DFT results

DFT (PBEsol) gives rhombohedral Ag3Au3GaSb (space group #160) a density of states within about 0.2 eV of the Fermi level of 0.253 states/eV per atom.
PBE+D3(BJ) predicts that monoclinic AuGaSSe (space group #8) (-0.5% biaxial strain parallel to (001)) (remark: doubtful) has a density of states within about 0.2 eV of the Fermi level of 0.218 states/eV per atom.
DFT (PBE) predicts that monoclinic Al4AsSb2P (space group #6) (remark: without LO-TO splitting) has a highest zone-center phonon of 387 cm⁻¹.
MACE-MPA-0 (machine-learned potential) gives a sheet of SnGeO2 (+2.4% uniaxial strain along a shortest lattice vector) an energy relative to the unstrained cell of 1.306 meV/atom and a uniaxial stress, positive in tension of 0.511 N/m.
PBE+D3(BJ) gives trigonal TiS2 (space group #164) (+2% biaxial strain parallel to (0001)) a lowest optical phonon at the zone centre (negative if imaginary) of 145.2 cm⁻¹.
PET-OMAD-S (machine-learned potential) gives orthorhombic TaNbAsP (space group #44) a formation energy of -0.9 eV per atom.
DFT (LDA) gives trigonal Hf2ZrS5Te (space group #156) (+2.4% biaxial strain parallel to (0001)) (remark: doubtful) a density of states within about 0.2 eV of the Fermi level of 0.129 states/eV per atom.
SCAN gives monoclinic SnGe4Se5 (space group #8) a volume of 24 Å³ per atom.
rev-vdW-DF2 predicts that orthorhombic Pb2ScTaO6 (space group #25) has a density of 8.871 g/cm³, a mean distance to the nearest neighbour of 2.064 Å, a lattice constant a of 4.039 Å, a lattice constant b of 8.164 Å, a lattice constant c of 4.180 Å and a mean distance from the Sc site to its 5 nearest neighbours of 2.073 Å.
PBE+D3(BJ) predicts that trigonal Ga4TeSeS2 (space group #156) (+1.6% biaxial strain parallel to (0001)) has a lowest optical phonon at the zone centre (negative if imaginary) of 21.64 cm⁻¹.
B3LYP gives SiSn (space group P3m1) a theoretical smallest direct gap of 1.740 eV.
optB88-vdW gives hexagonal WMoTe4 (space group #187) a bulk modulus of 37 GPa.
DFT (PBEsol) predicts that monoclinic CoAuCu2Sn4 (space group #10) has a lattice constant a of 5.176 Å, a lattice constant b of 4.089 Å, a lattice constant c of 7.093 Å, a density of 9.490 g/cm³, a mean distance to the nearest neighbour of 2.609 Å and a β of the conventional cell of 90.47 °.
revTPSS gives cubic TiCo (space group #221) (remark: doubtful: it includes the strain energy of another functional's geometry) an energy relative to the P-6m2 structure of -443.6 meV/atom.
DFT (PBE) gives cubic ZrN (space group #225) (in the unit cell of NbN) (remark: without LO-TO splitting) a highest zone-center phonon of 592 cm⁻¹.
LAK predicts that monoclinic K4AgAuBi2 (space group #12) (-0.5% biaxial strain parallel to (100)) has an electron effective mass of 0.23 electron masses.
DFT (PBE) gives Ge2SiC (space group Pmm2) (+2% uniaxial strain along [010]) (remark: without LO-TO splitting) a highest zone-center phonon of 740 cm⁻¹.
PBE0@PBE gives rhombohedral HfZrO4 (space group #166) a theoretical band gap of 6.2 eV.
PBE+D3(BJ) predicts that Cd2Cl3Br (space group P3m1) has a volume of 26 Å³ per atom.
hybrid DFT (HSE06) predicts that tetragonal BaSrHfTiO6 (space group #131) (remark: doubtful: it includes the strain energy of another functional's geometry) has an energy relative to the F-43m order of 9.395 meV/atom.
When Si (phase not stated) is measured, the smallest direct gap is 3.4 eV (4.2 K, at Γ point). B3PW91 gives lonsdaleite Si a theoretical smallest direct gap of 2.192 eV.
DFT (PBEsol) gives LuSi2NbO8 (space group I-4m2) (-1.5% biaxial strain in the (001) plane) an energy relative to the unstrained cell of 6.640 meV/atom and a mean in-plane stress, positive in tension of -6.388 GPa.
DFT (PBEsol) predicts that tetragonal MgLuIn3Tl3 (space group #115) (-0.5% biaxial strain parallel to (001)) has a density of states within about 0.2 eV of the Fermi level of 0.493 states/eV per atom, an energy relative to the unstrained cell of 0.056 meV/atom and a mean in-plane stress, positive in tension of -0.276 GPa.
DFT (PBEsol) predicts that trigonal GeC (space group #156) (-3% biaxial strain parallel to (0001)) has a volume of 11 Å³ per atom.
DFT (PBEsol) gives orthorhombic Si2GeSn (space group #25) (under +4.5% shear between [100] and [001]) an energy relative to the unstrained cell of 8.017 meV/atom and a shear stress of 2.399 GPa.
As measured, unstrained ZnO (wurtzite, P63mc) has a hole mass of 0.59 m_e (single value). LDA (VWN) gives zinc-blende ZnO (+3% biaxial strain parallel to (111)) a hole mass (harmonic mean over directions) of 0.349 m_e.
PBE+U gives cubic SbFe3F12 (space group #229) a formation energy of -2.6 eV per atom.
MACE-MPA-0 (machine-learned potential) gives rhombohedral Mn3Cr3O8 (space group #166) (remark: not the ground state) a volume of 12 Å³ per atom.
DFT (PBE) gives MgZn3S4 (space group Pmm2) (+1% biaxial strain in the (001) plane) a lattice constant a of 3.931 Å, a lattice constant b of 7.871 Å, a lattice constant c of 5.441 Å, a density of 3.440 g/cm³, a mean distance to the nearest neighbour of 2.376 Å and a shortest distance from Zn to its first shell of neighbours of 2.358 Å.
DFT (PBEsol) predicts that SnSF2 (space group P4/mmm) has an elastic Debye temperature of 355.7 K.
DFT (PBEsol) predicts that Co2HfGa2 (space group I4/mmm) (+2% uniaxial strain along [001]) has a density of states within about 0.2 eV of the Fermi level of 0.615 states/eV per atom, an energy relative to the unstrained cell of 2.426 meV/atom and a uniaxial stress, positive in tension of 2.527 GPa.
RPBE predicts that CoCuAl2 (space group P4/mmm) (on the lattice of RhCuAl2) has a magnetic moment of 0.1 μB per atom.